Computed values

The initial uptake of bis(cyclopentadienyl)dimethylhafnium with no inhibitor on bare Cu(111) vs. a-HfO2 (6.7 OH/nm²) (under 10 Pa of precursor) was studied in transition-state theory on optB88-vdW//r2SCAN+rVV10 (no better than guessing on published processes) (remark: r2SCAN+rVV10 missed its lab check on sticking probabilities; first steps on ideal surfaces, not a film's selectivity; one patch of a glass that a learned potential made; the limits are for a further step that takes 1 s or no time; this approach missed its lab check on selectivity; uptake on Cu(111) may be too high), where its lower limit of log10 of the uptake rate on Cu(111) over that on HfO2 (150 °C) equals -11.8, its lower limit of log10 of the uptake rate on Cu(111) over that on HfO2 (250 °C) equals -8.4, its lower limit of log10 of the uptake rate on Cu(111) over that on HfO2 (350 °C) equals -7.0, its upper limit of log10 of the uptake rate on Cu(111) over that on HfO2 (150 °C) equals -4.6, its upper limit of log10 of the uptake rate on Cu(111) over that on HfO2 (250 °C) equals -3.6 and its upper limit of log10 of the uptake rate on Cu(111) over that on HfO2 (350 °C) equals -2.9.